compound	space group	system	measured	theory	remark	work function [eV]
hexagonal close-packed Pb(0001)	-	14.6 Å thick film	Pb (phase not stated): work function 4.25 eV (measured in UHV)	optB88-vdW	-	3.79
Ga2Te5(100)	I4/m, no. 87	3.9 Å thick film	-	r2SCAN	-	5.77
Cu3Sn(0001)	P63/mmc, no. 194	8.6 Å thick film	-	PBEsol	-	4.50
Fe3Al	-	(110)-cut slab, about 8 Å thick, with lithium in place of the outermost iron	-	r2SCAN	doubtful	3.40